Computed values

When the band of the Ge-H stretch of GeH bonded to Ge and two Si (one mode per cell) at the reacting site after the step Si2H6(g) → Si2H5* + H* (at two bonded surface atoms (bare Ge and bare Ge)) on otherwise H-covered Si(110) (1.3 nm² cell) is calculated with DFT (PBEsol) (remark: not checked against measurements; the product may have lower forms; rough, from few k-points), the infrared intensity (per cell, summed over both in-plane directions) is 120 km/mol.
When copper (space group Fm-3m, #225) ([111] tensile test under a steady hydrostatic tensile preload of 2 GPa, otherwise free to deform, stress and strain zeroed after preloading) is calculated with DFT (PBEsol) (remark: past the first instability in r2SCAN), the true tensile stress (at 12.5% tensile strain) is 19.5 GPa, the true tensile stress (at 15% tensile strain) is 21.4 GPa, the true tensile stress (at 17.5% tensile strain) is 22.6 GPa, the true tensile stress (at 20% tensile strain) is 23.4 GPa, the true tensile stress (at 22.5% tensile strain) is 23.7 GPa and the true tensile stress (at 25% tensile strain) is 23.6 GPa.
When an Bi atom dissolved interstitially in amorphous Ta2N (relaxed from the largest voids, site-averaged) is calculated with r2SCAN meta-GGA (remark: a learned potential made the glass), the Bader charge of Bi (at rest) is -0.76 e, the Bader volume of Bi (at rest) is 24.8 Å³, the magnetic moment of Bi (at rest) is 0.0 μB and the distance from Bi to its nearest atom (at rest) is 2.71 Å.
We ran r2SCAN+rVV10 on the reaction O-H* + ZnCl2 → O-ZnCl* + HCl (first ligand exchange) on OH-covered bixbyite In2O3(111), bridging OH site density 3.4 per nm² (surface cell area 1.78 nm²) and found that its length of the new Zn-O bond in the product is 1.89 Å.
We ran ωB97M-V//ωB97X-D3(BJ) on the gas-phase dissociation CoI(CO)3⁺ → CoI(CO)2⁺ + CO (remark: not checked against measurements; a ground state's spin is unsure) and found that its dissociation energy at 0 K is 0.99 eV.
When L12 NbRu3 (space group Pm-3m, #221) (single-crystalline, (001) top surface, I ∥ [100], specularity parameter p = 0 at all surfaces) is calculated with r2SCAN + a Boltzmann size-effect model (remark: not checked against measurements; its bulk resistivity comes from a calculation that missed its lab check), the thin-film resistivity at 295 K (5 nm thick) is 18.3 μΩ cm, the thin-film resistivity at 295 K (10 nm thick) is 15.6 μΩ cm and the thin-film resistivity at 295 K (20 nm thick) is 14.1 μΩ cm.
We ran rev-vdW-DF2 on the dissociation of adsorbed AlHCl into adsorbed AlH and Cl on the Al/Ir-terminated IrAl(110) surface (remark: this method puts whole depositions too far uphill; a bond is so stretched that an adsorbate may be little more than its pieces) and found that its reaction energy (each species adsorbed separately) is 1.00 eV.
We ran rev-vdW-DF2 on Sb_2 cluster on low-cristobalite SiO2(101) with 4.9 single silanol groups per square nanometre (prior to any reaction with the substrate) (remark: the same calculation in r2SCAN+rVV10 missed its lab check) and found that its energy of the heaped or upright form less the flat-lying form is 0.07 eV.
We ran DLPNO-CCSD(T)/CBS//B3LYP-D4 plus ωB97M-V/SMD solvation on the OH⁻-induced splitting of the Si–N bond of the water-solvated silicon nitride cluster Si(OH)3-NH2 (microsolvated by 4 extra waters, 1 mol/L etchant, associative route) (remark: this method missed its lab check; the change with temperature is unreliable; ωB97M-V's Si-N barriers are far below those from measured etch rates) and found that its log10 of the Eyring rate per bond in s⁻¹ (80 °C, 1 mol/L of etchant) is 4.9.
When a fluorine-for-nitrogen substitution in gallium nitride (q = +2) is calculated with DFT (PBEsol), the distance from F to Ga (the 3 nearest Ga) is 2.18 Å, the stretching force constant between F and Ga (the 3 nearest Ga) is -0.1 eV/Å², the distance from F to Ga (the 4th nearest Ga) is 2.27 Å and the stretching force constant between F and Ga (the 4th nearest Ga) is -0.8 eV/Å².
When a hydrogen interstitial in zinc-blende silicon carbide (3C polytype, charge 0, spin 1/2, about Cs symmetry, nucleus: Si with 1 H at 1.66 Å and 3 C at 1.82 Å, with the most spin) is calculated with r2SCAN on HSE06 geometries (remark: this charge is never the stable one; the cell is far too small for this state; the isotropic part lacks core polarization), the isotropic ²⁹Si hyperfine coupling a is -59.8 MHz and the axial ²⁹Si hyperfine coupling b (A∥ = a + 2b) is -22.1 MHz.
When a C atom (bonded to 3 H and C; 2.7 Å above the adsorbate-free surface's top heavy atom) of intact adsorbed AlEt3 on bare, unpassivated (001) surface of the C54 polymorph of TiSi2 (coverage 0.64 × 10¹⁴ cm⁻²) is calculated with PBEsol ΔSCF on r2SCAN+rVV10 geometries (remark: its lab check passed, but had no case like this; the thin slab distorts; the surface is metastable, as it has a lower form), the core-level C 1s binding energy (from the Fermi level, calibrated to one measured line) is 284.94 eV.
We ran B3LYP-D4/C-PCM on the second transition state in the aqueous cleavage of the Sn-N bond of Sn(OH)3-NHSn(OH)3 (a cluster model of the oxidised surface of a nitride of Sn) by HF with H3O⁺ (3 further explicit waters, etchant at 1 mol/L, its parts already together, a path on which the metal first binds the new group; at this point: Sn-N breaks) and found that its Sn-N distance (bond to the leaving group) is 3.272 Å and its magnitude of the imaginary frequency is 171 cm-1.
We ran PBEsol ΔSCF on r2SCAN geometries on Se on O's site in InGaZnO4 (space group P2/m) (Ga and Zn ordered in rows, charge +2, on the O site with 2 Ga at 1.90 Å and 2 Zn at 1.99 to 2.34 Å, atom: Zn with 3 O at 1.84 to 2.01 Å and 1 Se at 2.32 Å, 2.3 Å from the defect) (remark: such values missed their lab check, which had only other elements) and found that its core-level Zn 2p binding-energy shift (relative to the perfect crystal) is 1.18 eV.
When an arsenic-site vacancy in gallium arsenide (net spin moment: 1 μB for charge 0, 0 μB for charge -1) is calculated with HISS (remark: one charge is never the lowest (negative U); this method missed its lab check), the transition level above valence band (0/-1) is 0.97 eV and the transition level below conduction band (0/-1) is 0.74 eV.
When rs-AlN with 16.7 cation% Mg and 16.7 cation% Ti (unstressed, disorder represented by a single Al32Mg8Ti8N48 quasirandom cell) is calculated with HSE06 on r2SCAN+rVV10 geometries (remark: not checked against measurements), the highest filled level relative to the wurtzite phase's (aligned at the anions) is 0.23 eV and the lowest empty level relative to the wurtzite phase's (aligned at the anions) is -0.41 eV.
We ran r2SCAN+rVV10 on the reaction AlCl3* + TMEDA(g) → AlCl3(TMEDA)* (TMEDA = tetramethylethylenediamine) at a top Al atom (originally bonded to 3 O) on bare (0001) surface of α-Al2O3 (surface unit cell of 1.37 nm²) (remark: not checked against measurements; a state may be metastable) and found that its reaction energy of the ligand's uptake is 1.34 eV.
We ran DFT (PBEsol) on migration of the bromine interstitial in monoclinic hafnium oxide (space group P2_1/c, #14) (path: the lowest for long-range travel within one plane, charge +1) (remark: a rival form or path lies close; not checked against measurements) and found that its lowest principal value of the saddle's elastic dipole less the ground state's orientation average (positive if it expands the crystal) is -10.3 eV, its middle principal value of the saddle's elastic dipole less the ground state's orientation average (positive if it expands the crystal) is 11.0 eV and its highest principal value of the saddle's elastic dipole less the ground state's orientation average (positive if it expands the crystal) is 23.9 eV.
We ran ωB97M-V//ωB97X-D3(BJ) on gas-phase bond cleavage in SiBr3⁻ yielding SiBr2 + Br⁻ (remark: not checked against measurements) and found that its dissociation energy at 0 K is 1.97 eV.
When Ruddlesden-Popper Ba3Ti2O7 ((001) film at +2% biaxial strain, space group Fmm2, the ideal Ruddlesden-Popper cell's axes a ≤ b) is calculated with r2SCAN+rVV10 (remark: this method missed its lab check; r2SCAN+rVV10 missed a lab check of how strain shifts anatase's soft mode), the soft-mode frequency along a is 154 cm-1, the soft-mode frequency along b is 154 cm-1, the soft-mode frequency along c is 183 cm-1, the soft-mode share of the ionic permittivity along a is 0.29, the soft-mode share of the ionic permittivity along b is 0.29 and the soft-mode share of the ionic permittivity along c is 0.32.
When the Cu–Se pair (neutral atoms, isolated) (lowest electronic state found, relative to the separated-atom limit) is calculated with scalar-relativistic LDA (remark: not checked against measurements), the interaction energy (0.25 Å apart) is 10040.4 eV, the interaction energy (0.3 Å apart) is 6626.7 eV, the interaction energy (0.35 Å apart) is 4379.2 eV, the interaction energy (0.4 Å apart) is 2989.5 eV, the interaction energy (0.45 Å apart) is 2126.5 eV and the interaction energy (0.5 Å apart) is 1553.6 eV.
We ran HSE06 on r2SCAN geometries on an O atom (bonded to 1 In and 3 Zn; 3.12 Å from the defect) (the higher in coupling of 2 such) at an O vacancy (charge 0; the missing O was bonded to 3 In; nearest metals In at 1.8 Å, In at 1.9 Å, In at 2.3 Å, Zn at 3.1 Å and Zn at 3.2 Å) in amorphous In-Zn oxide (In:Zn = 1:5) (remark: such values missed their lab check; a learned potential made the glass; the sign means little, as η is near 1) and found that its quadrupole coupling C_Q of ¹⁷O is 2.64 MHz.
We ran B2GP-PLYP-D3(BJ)//ωB97X-D3(BJ) on the gas-phase dissociation Sb(NMe2)3 → Sb(NMe2)2 + NMe2 (remark: not checked against measurements) and found that its bond dissociation energy at 0 K is 2.36 eV.
We ran ωB97X-D3(BJ) on gaseous PMe2(NCO)⁻ (doublet, in loosely held pieces, anion of: (isocyanato)dimethylphosphine) (remark: the ion is at best metastable) and found that its shortest P-C distance is 1.832 Å and its P-N distance is 4.357 Å.
When the aqueous cleavage of the Si-O bond of Si(OH)2(O⁻)-OSiH3 (a cluster model of SiO2 in an alkali) by acid hydrolysis with H3O⁺ (microsolvated by 3 extra waters, 1 mol/L etchant, associative route) is calculated with LC-ωPBE-D3(BJ)/SMD//B3LYP-D4 (remark: this method missed its lab check; in ωB97M-V/SMD it lies below a neighboring minimum, so is no barrier from that side), the Gibbs energy of the second transition state relative to the separated reactants (2 H transfers, 25 °C) is 3.3 kJ/mol and the Gibbs energy of the third transition state relative to the separated reactants (Si-O breaks and H transfer, 25 °C) is 2.4 kJ/mol.
When interstitial molecular O2 in amorphous indium zinc oxide (In:Zn = 1:3) (void-adjacent site where it sits as triplet O2 in charge state 0, one O not bonded to any metal, the other bonded to Zn at 2.30 Å) is calculated with DD-PBE0 (remark: a learned potential made the glass; not checked against measurements, and a related check on crystals missed; one site in one model), the transition level below conduction band (0/-2) is 0.76 eV, the transition level below conduction band (0/-1) is 0.89 eV and the transition level below conduction band (-1/-2) is 0.63 eV.
We ran r2SCAN meta-GGA on an In atom (bonded to 6 O; to 4 O without the defect; 3.91 Å from the defect) at interstitial H (charge -1; as a hydroxyl; nearest metals In at 2.5 Å, In at 2.6 Å, In at 2.7 Å, Zn at 2.8 Å and In at 2.8 Å) in amorphous indium gallium zinc oxide with an atomic ratio of In:Ga:Zn = 3:1:1 (remark: such values missed their lab check, which had only other elements; a learned potential made the glass; metals trap two of the electrons, and in HSE06 such forms are almost never as stable as charge +1; includes a lasting rearrangement of the glass; the sign means little, as η is near 1) and found that its quadrupole coupling C_Q of ¹¹⁵In is -130 MHz and its field-gradient asymmetry η is 1.
We ran DFT-LDA on wurtzite-structure ZnO with 50% of its cation sites occupied by Mg ((0001) film, ε_xx = ε_yy = +3%, single SQS cell (Zn24Mg24O48)) (remark: not checked against measurements) and found that its lattice constant a is 3.312 Å and its lattice constant c is 4.854 Å.
When gaseous Ga(OH2) (name: aquagallium) is calculated with ωB97X-D3(BJ), the zero-point energy is 0.621 eV.
We ran PBEsol ΔSCF on r2SCAN+rVV10 geometries on a surface Ir atom (bonded to H and 9 Ir, and to Si of the adsorbate; 0.2 Å above the adsorbate-free surface's top heavy atom; one of 3 alike) beside reacted SiH3Cl (split into ClSi (on Ir) and 3 × H (on Ir)) on bare Ir(111) (coverage 0.98 per nm²) (remark: its lab check passed, but had no case like this; other products may be lower) and found that its core-level Ir 4f7/2 binding energy (from the Fermi level, calibrated to one measured line) is 60.72 eV and its core-level Ir 4f7/2 binding-energy shift (relative to the substrate's own line) is -0.09 eV.
We ran HSE06-D3(BJ)//r2SCAN+rVV10 on the etch step (*N)SiF3 + *Si-F → *N-*Si + SiF4(g), where the two that stay were already bonded before the step (SiF4 leaving, with a neighbour's F; once the site has reacted with 2 HF) on (0001) surface of β-Si3N4 covered with 6.0 F/nm² and 6.0 NH/nm² (surface unit cell of 1.50 nm²) (remark: r2SCAN+rVV10 missed its lab check on barriers; a higher saddle may lie on the way; the product is barely a minimum; the saddle covers only part of the step) and found that its reverse barrier (from the adsorbed products) is 0.04 eV.
We ran HISS on an O vacancy with added H near the interface of orthorhombic Hf0.5Zr0.5O2(100) on amorphous SiO2 (0.7 Å into the orthorhombic Hf0.5Zr0.5O2 from interface 1) (remark: one site in one model; the passivant doesn't stay bonded at the defect; includes a wider rearrangement of the stack; its depth differs with its charge; not checked against measurements) and found that its binding energy (positive if bound) relative to a free H atom (Fermi level at the VBM of orthorhombic Hf0.5Zr0.5O2) is 6.87 eV and its binding energy (positive if bound) relative to a free H atom (Fermi level at mid-gap of orthorhombic Hf0.5Zr0.5O2) is 3.65 eV.